Simulation summary

AgInTe2 (Pmc2_1, No. 26) / r2SCAN+rVV10 / calculated density: 5.94 g/cc / energy above the convex hull of competing phases: 9 meV atom⁻¹ / cohesion energy: 3.02 eV per atom; vs measured: AgInTe2 (I-42d): cohesive energy = 2.68 eV per atom (mass spectrometry); AgInTe2 (chalcopyrite, I-42d): density = 6.12 g/cm³ (X-ray)
Z phase (CrNbN) / r2SCAN+rVV10 / calculated density: 7.84 g/cc / energy above the convex hull of competing phases: 63 meV atom⁻¹ / cohesion energy: 5.98 eV per atom / density of states at the Fermi energy: 0.39 per eV per atom
Zn6Bi (P-3, No. 147) / r²SCAN / calculated density: 7.61 g/cc / energy above the convex hull of competing phases: 33 meV atom⁻¹ / cohesion energy: 1.55 eV per atom / density of states at the Fermi energy: 0.20 per eV per atom
BaSrCaSeO6 (F-43m) / r²SCAN / calculated density: 5.48 g/cc / energy above the convex hull of competing phases: 10 meV atom⁻¹ / cohesion energy: 4.92 eV per atom
Hg3Ga2S2Br4 (P-1, No. 2) / r2SCAN+rVV10 / calculated density: 6.13 g/cc / energy above the convex hull of competing phases: -5 meV atom⁻¹ / cohesion energy: 2.52 eV per atom
La3ZnBr3 (Pm-3m) / r²SCAN / calculated density: 5.20 g/cc / energy above the convex hull of competing phases: -41 meV atom⁻¹ / cohesion energy: 3.95 eV per atom / density of states at the Fermi energy: 0.24 per eV per atom
RhSbTe (P2_1/c, No. 14) / r²SCAN / calculated density: 8.42 g/cc / energy above the convex hull of competing phases: -62 meV atom⁻¹ / cohesion energy: 3.98 eV per atom / density of states at the Fermi energy: 0.11 per eV per atom; vs measured: RhSbTe (pyrite type): density = 8.96 g/cm³ (298 K, X-ray density)
MgRh4Ir4 (I4/mmm, No. 139) / GGA-PBEsol / calculated density: 15.93 g/cc / density of states at the Fermi energy: 1.12 per eV per atom
Tl2BiF5 (Fmm2, No. 42) / vdW-DF-cx / calculated density: 7.43 g/cc / energy above the convex hull of competing phases: 57 meV atom⁻¹
Li4IrH3 (R-3m, No. 166) / r²SCAN / calculated density: 5.18 g/cc / energy above the convex hull of competing phases: 19 meV atom⁻¹ / density of states at the Fermi energy: 0.14 per eV per atom
S3BrCl (Pc, No. 7) / r2SCAN+rVV10 / calculated density: 2.60 g/cc / energy above the convex hull of competing phases: 82 meV atom⁻¹ / cohesion energy: 2.45 eV per atom
BaHSBr (P6_3mc, No. 186) / r2SCAN+rVV10 / calculated density: 3.59 g/cc / cohesion energy: 3.90 eV per atom